Calculations on ZnMg3S4 in P-43m with LDA yield an energy of mixing from ZnS and MgS in the F-43m structure of 19.99 meV/atom.
With GGA-PBE, we obtain for tantalum digermanide in Fddd (remark: doubtful: it includes the strain energy of another functional's geometry) a formation energy of -0.1 eV per atom.